First-principles data

monolayer WS2 under 1.5% of biaxial tension was studied in r2SCAN+rVV10 (remark: a thin slab's edges, which may be those of its other face), where its valence band maximum relative to the vacuum level equals -5.85 eV and its conduction band minimum relative to the vacuum level equals -4.26 eV.